Ge$_{2}$Si$_{3}$Sn$_{2}$ (R3m), +1.6% equibiaxial strain in (0001), other strain components zero
functional: BEEF-vdW
strain energy per atom: 5.474 meV per atom
half-trace of the in-plane stress tensor (compression negative): 2.124 GPa

zinc mercury telluride Zn$_{2}$HgTe$_{3}$ (P1), -2.4% uniaxial deformation along [001]
functional: DFT (PBEsol)
mean atomic volume: 26.6 A^3/atom

Ba$_{3}$BiNa$_{3}$Sb$_{2}$ (P$\bar{6}$2m)
functional: GLLB-SC
electron effective mass: 0.25 m_e

lanthanum copper sulfide LaCuS$_{3}$ (R$\bar{3}$c)
functional: DFT-LDA
ΔH$_{f}$: -1.23 eV/atom

C$_{4}$H$_{9}$Cl$_{2}$F$_{3}$O$_{3}$PSeSb (P2$_{1}$/c)
functional: HISS+SOC
electron effective mass: 1.95 m_e

CsTlTaCl6 (P3m1), +1.5% biaxial strain in the (0001) plane
functional: r2SCAN meta-GGA
density of electronic states g(E) within roughly 0.2 eV on either side of the Fermi level: 1.146 states/eV per atom
strain energy per atom: 1.307 meV per atom
half-trace of the in-plane stress tensor (compression negative): 0.566 GPa

ordered In$_{0.8}$Ga$_{0.2}$P (R$\bar{3}$m)
functional: r2SCAN meta-GGA
ρ: 5.698 g cm⁻³
nearest-neighbor distance averaged over all atoms: 2.695 Å
lattice parameter a: 3.830 Å
unit cell dimension c: 47.08 Å
mean P-site bond distance (CN = 6): 2.712 Å

NaLuTe2 (P63/mmc)
functional: HSE06 hybrid DFT
theoretical bandgap: 1.90 eV

manganese silicide Mn$_{3}$Si$_{2}$ (R$\bar{3}$m)
functional: SevenNet-l3i5 (machine-learned potential)
remark: without LO-TO splitting
highest phonon wavenumber at q = 0 (without LO–TO splitting): 506 cm^-1

vanadium indium germanide V$_{2}$InGe (P4/mmm)
functional: DFT (PBEsol)
mean atomic volume: 15.7 A^3/atom

TlHgSbBr6 (P312)
functional: DFT (PBEsol)
ρ: 5.285 g cm⁻³
nearest-neighbor distance averaged over all atoms: 2.858 Å
lattice parameter a: 7.183 Å
unit cell dimension c: 7.075 Å
mean Hg-site bond distance (CN = 6): 2.809 Å

TaNbPd4 (Cmmm)
functional: HSE06 hybrid DFT
frequency of the lowest Γ-point optical mode (negative values denote imaginary frequencies): 31.65 cm^-1

C20H10N4S2 (P-1), at 1 GPa
functional: r²SCAN+rVV10
mean atomic volume: 10.3 A^3/atom

As$_{3}$N$_{5}$ (C2/c), 20 GPa
functional: HSE06 hybrid DFT
electron effective mass: 0.35 m_e

strontium zinc oxide SrZn$_{7}$O$_{8}$ (P3m1)
functional: MACE-MPA-0+D3(BJ) (machine-learned potential)
mean atomic volume: 13.1 A^3/atom

B2 MnPd, (001) biaxial strain, ε = -2.4%
functional: OFR2
remark: not the ground state
total magnetic moment per atom: 2.24 μB/atom